DFT results

PBEsol + Landauer transport predicts that the bcc Mo Σ13(431)[-111] symmetric tilt GB with W solute (on Mo sites, solute coverage 3.95 atoms/nm²) (remark: the same calculation in r2SCAN missed its lab check on pure metals' clean boundaries; the solute hardly binds there; the solute's site lies off the boundary plane; may not be converged) has a ΔRA relative to the clean boundary of 0.009 fΩ m², an areal resistance of 0.779 fΩ m², a mean probability of electron backscattering at the interface of 48.8 % and a Landauer–Büttiker conductance per unit area of 0.6265 ×10¹⁵ S/m². PBEsol + Landauer transport gives the W-doped (11-24)[1-100] symmetric tilt grain boundary in hcp Ru (on Ru sites, solute coverage 3.1 atoms/nm²) (remark: the same calculation in r2SCAN missed its lab check on pure metals' clean boundaries; may not be converged) a ΔRA relative to the clean boundary of 0.004 fΩ m², an areal resistance of 0.745 fΩ m², a mean probability of electron backscattering at the interface of 56.6 % and a Landauer–Büttiker conductance per unit area of 0.7598 ×10¹⁵ S/m². PBEsol + Landauer transport predicts that the Zn-doped Σ5 (001) twist grain boundary of fcc Cu (on Cu sites, solute coverage 1.56 atoms/nm²) (remark: the same calculation in r2SCAN missed its lab check on pure metals' clean boundaries; may not be converged) has a ΔRA relative to the clean boundary of 0 fΩ m², an areal resistance of 0.160 fΩ m², a mean probability of electron backscattering at the interface of 15.1 % and a Landauer–Büttiker conductance per unit area of 0.9427 ×10¹⁵ S/m².